Computed values

At the r2SCAN+rVV10 level, Ba2Au2BiAs (P-6m2) shows an elastic constant (C11) of 115 GPa, an elastic constant (C12) of 53.6 GPa, an elastic constant (C13) of 25.0 GPa, an elastic constant (C33) of 66.2 GPa and an elastic constant (C44) of 25.8 GPa. According to r2SCAN+rVV10, Bi3CrSe6 (P21/m) has an elastic constant (C44) of 17.1 GPa, an elastic constant (C55) of 5.1 GPa, an elastic constant (C66) of 20.4 GPa, an elastic constant (C15) of 1.5 GPa, an elastic constant (C25) of 0.1 GPa and an elastic constant (C35) of 1.8 GPa.